Calculated properties

1. BaSrSiO₄ in No. 19: r²SCAN one-dimensional rms displacement of Ba atoms at 0 K 0.036 Å, one-dimensional rms displacement of Sr atoms at 0 K 0.040 Å, one-dimensional rms displacement of Si atoms at 0 K 0.041 Å, one-dimensional rms displacement of O atoms at 0 K 0.062 Å
2. YSb₃S₆ in No. 11, electrons: r2SCAN with spin–orbit coupling (remark: The undoped crystal's own electrons and holes change the coefficient by 10 μV/K or more up to 10¹⁸ per cm³ at 900 K, and the second set's often at heavier doping and lower temperature too. Those values hang on the gap, and on giving electrons and holes the same relaxation time. r2SCAN usually makes a gap too narrow. HSE06 gives these bands a gap of 1.49 eV) Seebeck coefficient at 300 K and a carrier concentration of 1e+18 cm⁻³ -491 μV/K, Seebeck coefficient at 300 K and a carrier concentration of 1e+19 cm⁻³ -294 μV/K, Seebeck coefficient at 300 K and a carrier concentration of 1e+20 cm⁻³ -106 μV/K, Seebeck coefficient at 300 K and a carrier concentration of 1e+21 cm⁻³ -18 μV/K